Computed values

According to r2SCAN+rVV10, the (100) surface of IrOsSbTeS2 [P21] has a surface energy of 1.46 J/m². At the r2SCAN level, the (0 0 1) face of KZr14S12 [Cmmm] shows a work function of 1.02 eV. At the r2SCAN+rVV10 level, AlGeSbO6 [P4_2nm] shows a density of 5.97 g/cm³, an energy above competing phases of -11 meV/atom and a cohesive energy of 5.31 eV/atom. At the HSE06, with the vacuum from r2SCAN+rVV10 level, the (0001) face of LiAgF6 [P-31c] shows an electron affinity by HSE06 at the most stable face of 8.29 eV. At the r2SCAN level, Cs3Ta2As4O12I [R-3] shows a shear modulus of 17 GPa and a Young's modulus of 42 GPa. According to r2SCAN, Cu6Zn7Al4Se16 [P1] has a density of 5.13 g/cm³, an energy above competing phases of 26 meV/atom and a cohesive energy of 3.40 eV/atom. According to r2SCAN, HfAu [P4/nmm] has a density of 16.17 g/cm³, an energy above competing phases of -24 meV/atom, a cohesive energy of 5.48 eV/atom and a states at Fermi level of 0.47 per eV per atom. At the r2SCAN level, CdZnSn2O6 [R3] shows a formation energy of -1.67 eV per atom. At the optB86b-vdW level, SiPN [Pnma] shows a net magnetic moment of 0.00 μB per atom. According to r2SCAN+rVV10, LiGa2Te4 [R-3m] (no spin) has a density of 5.31 g/cm³, a cohesive energy of 2.96 eV/atom and a states at Fermi level of 0.408 per eV per atom. At the r2SCAN+rVV10 level, Cs2GaTaSe4S [C2/m] shows a computed least direct gap of 1.82 eV. According to r2SCAN+rVV10, Ba3GaN3 [P6_3/m] has a net magnetic moment of 0.00 μB per atom.